Computed values

| Formula | Symmetry | System | Functional | Result |
|---|---|---|---|---|
| orthorhombic Pd3Se | Cmcm | - | DFT-r2SCAN | crystallographic density Dx 9.93 g cm⁻³; formation energy ΔEcp relative to the most competing phases 20 meV atom⁻¹; E_coh 3.90 eV atom⁻¹; DOS(EF) 0.26 per eV per atom |
| CeFe4Sb12 skutterudite | - | - | DFT-r2SCAN | crystallographic density Dx 7.95 g cm⁻³; formation energy ΔEcp relative to the most competing phases 47 meV atom⁻¹; E_coh 3.25 eV atom⁻¹; DOS(EF) 0.22 per eV per atom |
| orthorhombic Ba4BiInO8 | Cmmm | - | DFT-r2SCAN | ΔEf -2.37 eV atom⁻¹ |
| monoclinic CdAl4As4S | Cm | - | DFT-HSE06 | computed Eg 2.37 eV |
| C14 TiZn2 | P63/mmc | (11-23) surface | DFT-PBEsol | surface energy σ 1.92 J/m^2 |
| LiNi3AlO5 | C2/m | - | r2SCAN+DMFT at 600 K | share of a single magnetic ion species in the poorer gap edge's states by dynamical mean field theory (DMFT) 51 % |
| rock salt HfC | Fm-3m | - | DFT-r2SCAN | magnetic moment per atom 0.00 μB per atom |
| orthorhombic MoCoAs | Pnma | - | DFT-r2SCAN | V/N 13.3 A^3/atom |
| rhombohedral CdAlSbTe | R3m | - | r2SCAN+rVV10 | V/N 31.6 A^3/atom |
| D019 Fe3Ge | P63/mmc | - | DFT-r2SCAN | ΔEf -0.04 eV atom⁻¹ |
| Rb2Sn2O3 | R-3m | - | DD-r2SCANH with spin-orbit coupling | smallest vertical gap relative to the band gap Eg, both from DD-r2SCANH 0.00 eV |
| Ta2Ni3Ga | P63/mmc | (11-23) surface | DFT-r2SCAN | surface energy σ 2.57 J/m^2 |
| BeB2C2 | Pmmn | - | the RPA on formation and cohesion (on r2SCAN's orbitals) | RPA cohesive energy 5.90 eV atom⁻¹; formation energy from exact exchange plus RPA correlation (EXX+RPA) -0.19 eV atom⁻¹ |
| orthorhombic LaAsTe | Pnma | - | DFT-HSE06 | magnetic moment per atom 0.00 μB per atom |
| monoclinic Ca3Mo2O7 | Cc | - | r2SCAN+U+rVV10 | K0 159 GPa |
| cubic Ru2TiGe | Fm-3m | (1 1 0)-oriented surface | DFT-r2SCAN | vacuum work function 4.36 eV |
| tetragonal CaPt2In7 | I4/mmm | (1 0 5)-oriented surface | r2SCAN+rVV10 | surface energy σ 0.97 J/m^2 |
| orthorhombic Co2Ga | Cmcm | double counting: fixed, bands: pbesol, kelvin: 600 | PBEsol+DMFT at 600 K with a fixed double counting, paramagnetic | paramagnetic DMFT band gap 0.0 eV; effective mass enhancement from dynamical mean-field theory 2.54; Sommerfeld coefficient γ per formula unit from DMFT 55.5 mJ/(mol K²); largest PM-state long-lived site magnetic moment along one axis calculated with DMFT 0.99 μ_B; maximum instantaneous local moment along a single axis (DMFT) 1.63 μ_B |
| Ba2MgMoO6 | Fm-3m | - | DFT-r2SCAN | V/N 13.3 A^3/atom |
| Co6Al5Si | Cmmm | - | DFT-r2SCAN | K0 193 GPa |
| monoclinic Cs2In2As2O | C2/m | - | r2SCAN+rVV10 | ΔEf -0.95 eV atom⁻¹ |
| alpha-SnS | - | - | rev-vdW-DF2 | exfoliation energy (E_exf) 31.0 meV Å⁻²; IP of the freestanding monolayer 4.79 eV; net magnetic moment per unit area of a freestanding monolayer 0 μB per nm²; computed minimum vertical gap of the isolated monolayer minus its band gap 0.03 eV; computed band gap increase from bulk to freestanding monolayer 0.66 eV |
| Ni2In-type Mg2Ge | - | - | derived from r2SCAN and from the RPA on formation and cohesion (on r2SCAN's orbitals) | formation energy difference (RPA − DFT) -0.004 eV atom⁻¹ |
| SrW2O6 | C2/m | - | DFT-r2SCAN | V/N 14.0 A^3/atom |